Simulation summary

We ran r²SCAN on B on Si's site next to La on Hf's site in HfSiO4 in I41/amd (in its lowest form at each charge) (remark: the supercell may bias an open shell's anisotropy; not checked against measurements) and found that its strain derivative of the defect formation energy, dE_f/dε, for biaxial tension in the (001) plane, q = -1, E_F at the VBM is -195 meV/%, its strain derivative of the defect formation energy for uniaxial stress along [100] (tensile strain positive), charge state -1, E_F at the VBM, minimum over defect orientations is -99 meV/% and its max. dE_f/dε over orientations (uniaxial stress ∥ [100], tensile ε > 0, q = -1, E_F = E_VBM) is -86 meV/%.

We ran r²SCAN on a Ga atom (bonded to 5 O; 3.10 Å from the defect) at interstitial H (charge -1; as H on metal; nearest metals Ga at 1.5 Å, Ga at 2.4 Å, Ga at 3.1 Å, Ga at 3.2 Å and Ga at 3.3 Å) in am-Ga2O3 (remark: not checked against measurements; a learned potential made the glass; usually not the lowest form at this charge; without the cell's charged background, about 0.2 eV higher per unit of positive charge; with the core hole its sign may differ) and found that its initial-state chemical shift of the Ga 1s binding energy from its mean in the defect-free film is 0.12 eV and its Ga 1s binding energy shift in the initial-state approximation, relative to the same atom without the defect is 0.04 eV.

We ran r2SCAN ΔSCF on an In atom (neighbours O at 2.11, 2.14, 2.18 and 2.27 Å; H at 1.76 Å; nearest metal Zn at 2.91 Å; 1.76 Å from the defect) at an O vacancy holding two H (charge 0; as two H on metals; the missing O was bonded to 2 In and 2 Zn; nearest metals In at 2.0 Å, Zn at 2.0 Å, Zn at 2.2 Å, In at 2.7 Å and Ga at 3.3 Å) in amorphous InGaZnO4 generated with a cooling rate of 3 K/ps (remark: not checked against measurements; a learned potential made the glass) and found that its In 3d XPS binding energy shift vs. the mean over In atoms in the defect-free film is -0.08 eV.

We ran r²SCAN on a Zn substitutional on Ga next to a Si substitutional on Ga in CuAu-I ordered In0.5Ga0.5As in P-4m2 (ordered alloy, ground-state structure in each charge state) (remark: not checked against measurements) and found that its lowest principal elastic dipole moment at charge 0 (positive sign: defect expands the lattice) is -2.1 eV, its P_2 (q = 0), elastic dipole tensor eigenvalue with P_1 ≤ P_2 ≤ P_3 (positive for expansion) is -1.9 eV and its maximum eigenvalue of the elastic dipole tensor P_ij for q = 0 (positive = expansive) is -1.8 eV.

We ran HSE06 on carbon interstitial close to the amorphous Al2O3/amorphous InGaZn4O7 interface (2.0 Å into the amorphous Al2O3 from interface 2, bonded to 1 Al + 2 O at charge +2, bonded to 2 Al + 1 O at charge 0, Fermi level at the VBM of amorphous InGaZn4O7, against graphite) (remark: one site in one model; includes a wider rearrangement of the stack; not converged with the cell's size; not checked against measurements) and found that its formation energy (q = +2) is -1.34 eV.

We ran PBEsol ΔSCF on HSE06 geometries on a Si atom (bonded to 1 F at 1.60 Å, 1 O at 1.64 Å and 2 Si at 2.33 Å; bonded to the added F; 0.6 Å into the Si from the Si/SiO2 interface at the channel's upper face) at a Si dangling bond (backed by two Si and one O) with added F (charge 0; 0.1 Å into the amorphous SiO2 from the Si/SiO2 interface at the channel's upper face) in a stack of La-doped HfO2/SiO2 dielectric stack on the (001) surface of silicon (remark: atoms' shifts narrowly missed their lab check; one small model of the interface; the frozen core made Si's shifts 12% too large in test molecules) and found that its binding-energy shift of the Si 2p photoemission line from its mean position in the defect-free Si interior is 1.79 eV, its initial-state term of the Si 2p XPS chemical shift, measured from the mean peak position within the Si layer of the defect-free model is 1.04 eV and its final-state contribution to the Si 2p core-level shift relative to the mean line inside defect-free Si is 0.75 eV.

When the seventh intermediate in the aqueous cleavage of the Si-N bond of SiF2-NH in the ring SiF2NH(SiH2NH)2 (a cluster model of silicon nitride) by water (helped by H3PO4) (3 further explicit waters, etchant at 1 mol/L, associative path; at this point: adduct) is calculated with ωB97M-V/SMD//B3LYP-D4, the bond order (Wiberg) of the Si–N linkage to the departing fragment is 0.52, the IAO charge on the central Si atom is 1.89 e, the partial charge on the leaving nitrogen from intrinsic atomic orbital analysis is -0.96 e and the WBI(Si–O, new bond) is 0.75.

We ran PBEsol on rescaled r2SCAN geometries on a substrate-free layer, 1.25 nm thick, parallel to the (0001) plane of Pd2 Si1 in P-62m (7 atomic layers thick, both Pd/Si surface layers 1.75 Å above the subsurface Pd/Si layer as cut) and found that its density of states at the Fermi level is 0.108 states/(eV atom).

When the reaction SiH2SiH2* → 2 SiH2* on Ni-terminated δ-Ni2Si(100) (axes b < a < c) precovered with 13.4 Si per nm² (lateral cell area: 1.05 nm²) is calculated with harmonic transition-state theory on rev-vdW-DF2 (remark: this method missed its lab check on clean surfaces' barriers; the surface itself rearranges; the barrier may be too high, as the path starts above the reactants' lowest state; the saddle has no imaginary mode on a rigid slab), the log10(k_1/s⁻¹), forward step, T = 200 °C is 2.7, the log10(k_1/s⁻¹), forward step, T = 300 °C is 4.4 and the log10(k_1/s⁻¹), forward step, T = 400 °C is 5.6.

We ran r2SCAN+rVV10 on the reaction Mg* + N2H4(g) → Mg(N2H4)* at a top Mg atom (originally bonded to 5 F) on MgF2(110) (1.58 nm² cell) (remark: not checked against measurements) and found that its reaction energy of the ligand's uptake is -2.14 eV.

We ran PBEsol (partly with r2SCAN force constants) + T-matrix and Boltzmann transport on a vanadium substitutional on C in β-SiC (charge state +1, 2 unpaired electrons, off-site V resembling a vacancy-interstitial pair, free-carrier scattering neglected, defect concentration 1 × 10²⁰ cm⁻³) (remark: the same calculation in r2SCAN missed its lab check on dopants that give free carriers; the defect's scattering is probably a little low; leaves out scattering by the defect's spin or reorientation; sensitive to a small gap between the defect's levels) and found that its average inverse relaxation time for phonon-defect scattering at 2 THz (force-constant change ΔK only) is 1.3 ns⁻¹, its average inverse relaxation time for phonon-defect scattering at 3 THz (force-constant change ΔK only) is 16 ns⁻¹, its average inverse relaxation time for phonon-defect scattering at 4 THz (force-constant change ΔK only) is 240 ns⁻¹, its average inverse relaxation time for phonon-defect scattering at 6 THz (force-constant change ΔK only) is 160 ns⁻¹, its average inverse relaxation time for phonon-defect scattering at 8 THz (force-constant change ΔK only) is 190 ns⁻¹ and its average inverse relaxation time for phonon-defect scattering at 12 THz (force-constant change ΔK only) is 190 ns⁻¹.

We ran rev-vdW-DF2//r2SCAN+rVV10 on the etch step ClF3(g) → ClF (on 1 O) + 2 F (each on 1 W) (ClF3 breaking its Cl-F bond) on clean (001)-oriented slab of monoclinic WO3 (A = 1.08 nm² per surface cell) (remark: not checked against measurements) and found that its ΔE from the separated reactants to the product is -1.49 eV.